Within PBEsol, InGa2Al5N8 [#21] is found to have an onset of strong absorption (10 per μm) of 3.812 eV, a reflectance at 589 nm of 17.71 %, a refractive index at 589 nm of 2.453, an extinction coefficient at 589 nm of 0.000, a refractive index at 193 nm of 2.699 and an extinction coefficient at 193 nm of 1.372.
Within PBEsol, Ga substituting for Al (site 2 of 2) in BaAl4O7 [Pmn21] (6.25% Ga) is found to have an onset of strong absorption (10 per μm) of 5.499 eV, a reflectance at 589 nm of 7.983 %, a refractive index at 589 nm of 1.788, an extinction coefficient at 589 nm of 0.000, a refractive index at 193 nm of 2.209 and an extinction coefficient at 193 nm of 0.382.
CaH4O2Br2 [#12] was studied in r2SCAN0, where its onset of strong absorption (10 per μm) equals 7.664 eV, its reflectance at 589 nm equals 4.920 %, its refractive index at 589 nm equals 1.570, its extinction coefficient at 589 nm equals 0.000, its refractive index at 193 nm equals 1.798 and its extinction coefficient at 193 nm equals 0.000.
Within HSE06+D3(BJ), HfTi2S6 [C2/m] is found to have an onset of strong absorption (10 per μm) of 1.734 eV, a reflectance at 589 nm of 38.71 %, a refractive index at 589 nm of 4.032, an extinction coefficient at 589 nm of 0.997, a refractive index at 193 nm of 1.873 and an extinction coefficient at 193 nm of 1.662.